O₅PRh (C2/c)
functional: HSE06
maximum atom-resolved spin moment: 0.801 Bohr magnetons

S₆Se₄Sn₃Ti₂ (C2/m), sheet, 1L
functional: HSE03
density of states within about 0.2 eV of the Fermi energy: 0.155 states/eV per atom

CuPd₂Sc (P4/mmm)
functional: HSE06
density of states within about 0.4 eV of the Fermi energy: 0.280 states/eV per atom

RbH2SeI (Pmma)
functional: rev-vdW-DF2
bulk modulus: 6 GPa

HgMg₂Se₃ (Cc)
functional: HSE06
ρ_calc: 4.933 g/cm³
average nearest-neighbor distance ⟨dNN⟩: 2.588 Å
lattice parameter a: 7.368 Å
b-axis lattice constant: 12.76 Å
c: 7.392 Å
β (conventional cell): 109.6 deg

ZnSnCSe (I212121)
functional: PET-OMat-S (machine-learned potential)
formation energy from the elements: 0.26 eV per atom

(010) Al₂CuGaHf₃Rh₂ surface (Amm2), 18.5 Å thick film
functional: BEEF-vdW
work function: 4.30 eV

Ag₄Cu (P4/nmm)
functional: HSE06
remark: doubtful: it includes the strain energy of another functional's geometry
formation energy from the elements: 0.04 eV per atom

Fe₃S₄Tl₂ (C2/m), neutral Fe_Tl, 36 atoms/cell
functional: HSE06
total magnetic moment per cell: 51 Bohr magnetons
maximum atom-resolved spin moment: 3.608 Bohr magnetons

CaMgPSbSr (Cmc2₁), neutral V_Mg, 30 atoms/cell
functional: r2SCAN
calculated widest band gap in the vicinity of the Fermi level: 1.368 eV
calculated HOMO-LUMO gap: 0.000 eV

(110) AgCaLaY surface (P4mm), 7.7 Å thick film
functional: optB88-vdW
remark: doubtful: it includes the strain energy of another functional's geometry
surface formation energy: 0.82 J/m2

Al₃Ca₂Cu₇ (P2/m), Si_Al (next to 2 Al and 6 Cu), site fraction 1/6
functional: PBEsol
density of states within about 0.4 eV of the Fermi energy: 0.426 states/eV per atom

AsCTi₂ (R3̄m)
functional: LDA
remark: doubtful: it includes the strain energy of another functional's geometry
formation energy from the elements: -0.90 eV per atom

Ge₂STe (P2₁/m)
functional: HSE06
calculated Eg (direct): 1.150 eV

CrF₆Ge₂ (P1̄), sheet, 2 monolayers
functional: HSE06
maximum atom-resolved spin moment: 3.754 Bohr magnetons

(101̄0) AsHfMo surface (P6̄2m), 18.3 Å thick film
functional: HSE06
density of states within about 0.2 eV of the Fermi energy: 0.347 states/eV per atom

Zr2VS4Te2, Cl substituting for Te (next to 2 V and 1 Zr) in a sheet, 1 in 6
functional: r2SCAN
density of states within about 0.4 eV of the Fermi energy: 0.267 states/eV per atom
spin polarisation in the vicinity of the Fermi level: 75.66 %
total magnetic moment per cell: 4.667 Bohr magnetons
maximum atom-resolved spin moment: 1.584 Bohr magnetons

CuIrS2 (C2/m)
functional: HSE06
formation energy from the elements: -0.44 eV per atom

InGa5As3Sb3 (Pmm2), neutral As vacancy (site 3 of 3), 24-atom cell
functional: r2SCAN
mean outward relaxation of the nearest neighbours around the defect: -0.021 Å
maximum displacement of a host atom from its unrelaxed position: 0.629 Å

CuLaPdSb₂ (Cmme), In_Sb (4-fold site), site fraction 1/12
functional: HSE06
energy of substitution: 0.07 eV

Rh₈V, (100) film, ~8 Å thick ({110} of the parent cubic lattice)
functional: BEEF-vdW
density of states within about 0.2 eV of the Fermi energy: 1.235 states/eV per atom

D024 ZrPt3 (P63/mmc), Hf substituting for Zr (site 2 of 2), 1 in 8
functional: WC
remark: doubtful: it includes the strain energy of another functional's geometry
energy of substitution: -0.17 eV

Ca4LaSe5, (001) film, about 15 Å thick ({100} on the underlying cubic axes), with Sr for the outermost Ca
functional: HSE06
density of states within about 0.2 eV of the Fermi energy: 0.127 states/eV per atom

(110) Ca₂Sr₅ surface (C2/m), 10.6 Å thick film
functional: r2SCAN+D4
surface formation energy: 0.51 J/m2

Au₄CuGa₂ (Pbam)
functional: HISS
density of states within about 0.4 eV of the Fermi energy: 0.237 states/eV per atom

AlGa₆Mg (P4/mmm), Sn_Ga (next to 8 Ga and 4 Mg), dopant: Sn, 16.7%
functional: r2SCAN
lattice parameter a: 4.336 Å
c: 8.051 Å
mean distance between the dopant and its 12 nearest neighbours: 3.072 Å
atomic volume change ΔΩ/Ω0: 8.028 %

Mo₂S₈TiW (P3m1)
functional: r2SCAN+D3(BJ)
lattice parameter a: 3.203 Å
c: 24.54 Å

Al₃Mg₃RhSi₂ (P31m), neutral Bᵢ, 54-site supercell, all Δμ = 0 relative to the elemental phases
functional: r2SCAN
E_f: 0.85 eV

Nb₅TaW₂ (I4/mmm)
functional: PET-MAD-S 1.6 (machine-learned potential)
remark: without LO-TO splitting
highest-frequency Γ mode without LO–TO splitting: 208 cm-1

CN₃Zr₄ (P4/mmm)
functional: LDA
remark: doubtful: it includes the strain energy of another functional's geometry
formation energy from the elements: -1.94 eV per atom

InNi₅V (P4/mmm), neutral vanadium-on-nickel antisite defect (10-fold site), 28 atoms/cell
functional: PBEsol
density of states within about 0.4 eV of the Fermi energy: 0.747 states/eV per atom
spin polarisation in the vicinity of the Fermi level: 2.02 %
total magnetic moment per cell: 1.856 Bohr magnetons
maximum atom-resolved spin moment: 0.935 Bohr magnetons

NiAs-type STi, F_S, site fraction 1/18
functional: PET-MAD-S 1.6 (machine-learned potential)
energy of substitution: -0.48 eV